Ti2Sn3O10 [Cmm2] | BSE on r²SCAN | linear dichroism of the O K edge 2.43 Mb | depth of the O K edge's first peak under the conduction band by the Bethe-Salpeter equation 0.7 eV
orthorhombic La2PtGe [Amm2] | isotropic Eliashberg theory in r²SCAN | superconducting temperature by isotropic Eliashberg theory 0.0 K
cubic Ni4H [Pm-3m] | DFT-PBEsol | phonon-limited resistivity at 300 K along the best direction 4.70 μΩ cm | mean spin polarisation of a current that phonons alone scatter 63 % | size of the mean spin polarisation of a current that phonons alone scatter 63 % | largest spin polarisation along any direction of a current that phonons alone scatter 63 %
monoclinic Ca2Sn3O8 [C2/m], spin polarisation off | r²SCAN+rVV10 | shear modulus 51.7 GPa | Young's modulus 136 GPa
monoclinic Sc4TiN5 [C2/m] | DFT-PBEsol | resistivity at 300 K of a square wire 8 nm wide 35.9 μΩ cm
Sb2Se2S [R-3m], carriers: electrons | hybrid DFT (HSE06) | least vertical distance from the electrons' band to the next, near its edge, in HSE06 0.91 eV | least vertical distance from the electrons' band to the next, near its edge, in HSE06, up to 5 eV 0.91 eV
tetragonal Cd2PbSiP4 [I-4] | a model fitted to full electron-phonon transport (PBEsol, on bands fitted to HSE06's, with spin-orbit coupling) | best power factor with holes, as a mean over directions, by a model fitted to full matrix elements 22 μW/(cm K²)
monoclinic BaSrCoN2 (100) [C2/m] | DFT (r2SCAN) | surface energy 0.5 J/m²
monoclinic Ba2Cu(AsO4)2 [C2/m] | r²SCAN+U | free path beyond which half of the heat is carried at 300 K by the Boltzmann equation in r2SCAN+U 13.9 nm | share of the heat-carrying phonons' scattering that is by four-phonon collisions at 300 K by the Boltzmann equation in r2SCAN+U 18.0 %
tetragonal NiRhAs [P4/nmm] | DFT (r2SCAN) | theoretical band gap 0.0 eV
triclinic La4In4O11 [P1] | strained cells' levels (r²SCAN, without spin-orbit coupling) | electrons' deformation potential 4.4 eV
orthorhombic CaNb3O6 [Immm] | PBEsol+U, of the electrons alone, at long wavelengths (remark: relaxed again into space group Imm2) | birefringence 0.355 | refractive index 3.386
orthorhombic NaV2O4 [Pmmn] | r²SCAN+U | density 3.76 g/cm³ | energy above competing phases 35 meV/atom
hexagonal SrSb4O11 (10-10) [P6_322] | DFT (r2SCAN) | surface energy 1.2 J/m²
Rh3Bi2S2 [C2/m] | r²SCAN+rVV10 | density 9.53 g/cm³ | energy above competing phases 21 meV/atom | cohesive energy 4.50 eV/atom | states at Fermi level 0.30 per eV per atom
monoclinic Cu2NiSiO5 [C2/c] | r²SCAN+U | density 5.15 g/cm³ | energy above competing phases 208 meV/atom
BaPd3Sn [Imma] | DFT (r2SCAN) | density 7.94 g/cm³ | energy above competing phases 35 meV/atom | cohesive energy 4.15 eV/atom | states at Fermi level 0.43 per eV per atom
hexagonal Hf2RuAl3 [P6_3/mmc] | DFT (r2SCAN) | formation energy -0.7 eV per atom
monoclinic PbGa4O8 [C2/m] | hybrid DFT (HSE06) | magnetic moment 0.0 μB per atom
rhombohedral Mg3Ga2S6 (01-12) [R3] | r²SCAN+rVV10 | surface energy 0.7 J/m²
rhombohedral Zn3GaAlO6 [R3m] | DFT (r2SCAN) | lattice thermal conductivity along a at 300 K by the Boltzmann equation in r2SCAN 15.93 W/(m K) | lattice thermal conductivity along b at 300 K by the Boltzmann equation in r2SCAN 15.93 W/(m K) | lattice thermal conductivity along c at 300 K by the Boltzmann equation in r2SCAN 10.21 W/(m K) | free path beyond which half of the heat is carried at 300 K by the Boltzmann equation in r2SCAN 37.4 nm | mean lattice thermal conductivity with one isotope of each element at 300 K by the Boltzmann equation in r2SCAN 14.49 W/(m K) | share of the heat-carrying phonons' scattering that is by four-phonon collisions at 300 K by the Boltzmann equation in r2SCAN 6.0 %
tetragonal Ga3AlP4 (110) [I-42m] | DFT (r2SCAN) | surface energy 0.9 J/m²
NaSrDyWO6 [F-43m] | r²SCAN+rVV10 (remark: 4f moments left out) | magnetic moment 0.0 μB per atom
BaAl3Si [I4mm] | Meep, on r²SCAN+rVV10 | contrast of the mask's dense lines 93.4 % | mask's difference in best focus between two pitches 17.5 nm